DFT results

[PET-OMAD-S (machine-learned potential)] Br₂Cl₄Cs₂Te (I4/mmm): isotropic shear modulus μ (Hill approximation) = 5.78 GPa, VRH Young's modulus = 14.56 GPa, C11 = 18.77 GPa, C12 = 4.72 GPa, C13 = 7.09 GPa, C33 = 15.12 GPa